DFT results

According to r2SCAN, ZrCu4Al2 in P21/m has a plasma frequency of 3.43 eV, a rms Fermi velocity of 3.91 ×10⁵ m/s, a resistivity times mean free path of 17.7 ×10⁻¹⁶ Ω m², a lowest plasma frequency of 2.68 eV, a highest plasma frequency of 4.01 eV and a resistivity times mean free path along best axis of 13.0 ×10⁻¹⁶ Ω m².
At the r2SCAN level, hexagonal Ni2In shows a colour CIELAB (L*) of 73, a colour CIELAB (a*) of 5, a colour CIELAB (b*) of 13 and a colour CIELAB (C*) of 14.
At the r2SCAN level, BaCuS2 in P4/nmm shows a colour CIELAB (L*) of 40, a colour CIELAB (a*) of 12, a colour CIELAB (b*) of -9 and a colour CIELAB (C*) of 15.
At the r2SCAN level, Ca2Pd12Si7 in P-3 shows a width of hyperbolic range of 0.00 eV and a mean interband ε2 from 800 to 2500 nm of 45.
At the r2SCAN level, TlFe2S3 in P2_1/m shows a mean spins with what they induce (Fe) of 3.67 μB.
At the r2SCAN level, BaCaLa2Ni in P4/mmm shows a net magnetic moment of 0.0 μB/atom.
According to r2SCAN, FeGaAl in I4mm has a sunlight absorbed by an opaque piece of 48 %, a daylight through a 10 nm film of 19 % and a mean interband ε2 from 800 to 2500 nm of 16.
At the r2SCAN level, KAl(BH4)4 in Fddd shows a distance to the next valence band of 0.00 eV.
According to r2SCAN, Zr2PdCu3Al2 in P3m1 has a reflectance (450 nm) of 47 %, a reflectance (550 nm) of 49 %, a reflectance (633 nm) of 49 % and a reflectance (650 nm) of 48 %.
According to r2SCAN, CaSnSi4O10 in P4/ncc has a distance to the next valence band of 0.00 eV.
According to r2SCAN, Ag2RuO4 in C2/m has an elastic constant (C11) of 163 GPa, an elastic constant (C12) of 75.1 GPa, an elastic constant (C13) of 107 GPa, an elastic constant (C22) of 210 GPa, an elastic constant (C23) of 85.1 GPa and an elastic constant (C33) of 207 GPa.
At the r2SCAN+rVV10 level, Ga2Te2Se in Imm2 shows an electron density of states mass of 0.59 m_e, an effective density of conduction states at 300 K of 1.2e+19 per cm³, a distance to the next conduction band of 0.10 eV, a hole mass of 0.64 m_e, a hole density of states mass of 1.8 m_e and an effective density of valence states at 300 K of 5.8e+19 per cm³.
According to r2SCAN+rVV10, MgCd7Te8 in F-43m has a gap slope with pressure of 79.3 meV/GPa, a calculated gap slope with log volume of -3.35 eV and a hydrostatic bulk modulus of 42.2 GPa.
At the r2SCAN level, the 193Ir Mössbauer spectrum of Ir2CrAl in P4/mmm shows an isomer shift against Ir metal (Ir) of 0.38 mm/s.
At the r2SCAN+U shifted to the HSE06 gap level, Y2NiTiO6 in R3 shows an onset of direct absorption at 1 per μm of 4.70 eV, a calculated onset above band gap of 0.06 eV, an onset of direct absorption at 10 per μm of 4.77 eV, a direct absorption at 589 nm of 0.00 per μm and an efficiency of an ideal solar cell 0.5 μm thick by direct absorption of 0.0 %.
At the r2SCAN level, HfZr3Rh4 in P4/mmm shows a plasma frequency of 6.09 eV, a rms Fermi velocity of 5.22 ×10⁵ m/s, a resistivity times mean free path of 7.20 ×10⁻¹⁶ Ω m², a lowest plasma frequency of 5.79 eV, a highest plasma frequency of 6.24 eV and a resistivity times mean free path along best axis of 6.77 ×10⁻¹⁶ Ω m².